DFT results

Calculations on intermetallic Sr5Zn2 in C2/c with PBEsol yield a formation energy of -0.07 eV/atom.